[r²SCAN] Pd5PtAs (space group P4/mmm, #123), -1.5% biaxial strain parallel to (001): strain normal to the (001) plane = 1.911 %
[r²SCAN] SnLaSbO6 (space group P-31c, #163): volume = 14.3 Å³/atom
[HSE06+D3(BJ)] BiAs7S12 (space group Pm, #6), +1.6% biaxial strain parallel to (010), zero out-of-plane strain: calculated smallest direct gap = 1.700 eV
[PBEsol] Al3Fe2Ce (space group P6/mmm, #191) (remark: not the ground state): transverse speed of sound in a polycrystal = 3.298 km/s, elastic Debye temperature = 432.4 K